First-principles data

Q: What does PET-OMat-S (machine-learned potential) give for Al substituting for Mo in β-MoB2 (R-3m) (1 in 8)?
A: The substitutional energy is 1.88 eV.

Q: What does PET-OMat-S (machine-learned potential) give for I substituting for Br in vacancy-ordered double perovskite Cs2TeBr6 (Fm-3m) (1 in 24)?
A: The substitutional energy is 0.47 eV.